Calculated properties

Task: estimate the HSE06 result for barium zinc oxide (#63) (at a pressure of 5 GPa).
Answer: calculated minimum direct band gap 4.045 eV

Task: estimate the rev-vdW-DF2 result for Pb2Cd2SSe3 (#6) (+3.6% [001]/[010] shear strain).
Answer: calculated minimum direct band gap 0.593 eV

Task: estimate the PBEsol result for Cd2Be2S3Se (#38) (at a pressure of 7.5 GPa).
Answer: calculated minimum direct band gap 1.671 eV

Task: estimate the HSE06+D3 result for Hf2SnS6 (#164) (at a pressure of 1.5 GPa).
Answer: calculated minimum direct band gap 2.532 eV